formula, symmetry, system, method, remark, "distance from the Pt atom to its nearest neighbour, O (charge +6) [Å]", "distance from the Pt atom to its nearest neighbour, O (charge +5) [Å]", "distance from the Pt atom to its nearest neighbour, O (charge +4) [Å]", "distance from the Pt atom to its nearest neighbour, O (charge +3) [Å]", "distance from the Pt atom to its nearest neighbour, O (charge +2) [Å]"
ferroelectric LiNbO₃, "R3c, #161", platinum in an interstitial position, DD-RSH-CAM, the guest may have taken a host atom's site, 1.94, 1.94, 1.97, 2.00, 2.02